Simulation summary

Pd6B (space group C2/c, No. 15) by r²SCAN => calculated bandgap 0.0 eV
Sr3CuZn2Si3 (space group Cmcm) by LDA => magnetization M 0.0 μB per atom
Cs8(N3)7(OH) (space group Pmm2), (011) surface by r²SCAN => surface energy σ 0.1 J/m2
ScCu3Al2 (space group P6/mmm, No. 191) by r²SCAN => calculated bandgap 0.0 eV
ordered TiGe0.25Si1.75 (space group I2_12_12_1, No. 24), (101) surface plane by r²SCAN => surface energy σ 1.9 J/m2
RbHf2Zr2N5 (space group R-3m, No. 166) by r2SCAN+rVV10 => magnetization M 0.0 μB per atom
Rb2MgH4 (space group Pnma), (010) surface by r²SCAN => surface energy σ 0.2 J/m2
PbYO (space group P4/nmm) by r²SCAN => E_f -2.3 eV/atom
Ti4CuAu3 (space group P4mm) by GGA-PBEsol => shear modulus G 69 GPa, elastic modulus (E) 182 GPa
fluorite-type PtGa2 (space group Fm-3m), (110) surface by r²SCAN => WF 4.7 eV
Ba2FeTaO6 (space group P4/mmm, No. 123), (102) surface plane by r2SCAN+U => surface energy σ 1.2 J/m2
Ta2S3 (space group P6_3/mmc, No. 194), (0001) surface plane by r²SCAN => surface energy σ 0.0 J/m2